Calculated properties

## H-covered Si(001)-2×1, neutral Sn atom on Si's site, 2.36 nm² cell
r2SCAN+rVV10 results
mean length of the Sn atom's bonds to the host (in the sixth atomic layer): 2.53 Å
mean length of the Sn atom's bonds to the host (in the ninth atomic layer): 2.53 Å

## clean Ge(001)-(2×1), neutral Sn atom on Ge's site, cell cross-section 1.28 nm² parallel to the surface
r2SCAN+rVV10 results
mean length of the Sn atom's bonds to the host (in the top atomic layer): 2.73 Å
mean length of the Sn atom's bonds to the host (in the second atomic layer): 2.65 Å
mean length of the Sn atom's bonds to the host (in the third atomic layer (between the dimer rows)): 2.62 Å
mean length of the Sn atom's bonds to the host (in the fourth atomic layer (between the dimer rows)): 2.61 Å
mean length of the Sn atom's bonds to the host (in the fourth atomic layer (under a dimer row)): 2.59 Å
mean length of the Sn atom's bonds to the host (in the sixth atomic layer): 2.59 Å

## clean GaN(0001)-(2×2) with Ga adatoms, neutral Sn atom on Ga's site, cell cross-section 1.05 nm² parallel to the surface
r2SCAN+rVV10 results
remark: includes a rearrangement of the surface; the polar slab has an unscreened field
mean length of the Sn atom's bonds to the host (in an adatom's place): 2.70 Å